DFT results

Within DFT-r2SCAN, Si15C17 [P-42m] is found to have an E_form of -0.2 eV per atom. Within DFT-r2SCAN, Gd2CrO6 [C2/c] is found to have an E_form of -2.9 eV per atom. Within r2SCAN+rVV10, trigonal BaSc2Hf4Se12 [No. 162] is found to have an E_form of -1.7 eV per atom. tetragonal Ba4AcIn2SnO10 [No. 123] was studied in DFT-r2SCAN, where its E_form equals -2.6 eV per atom.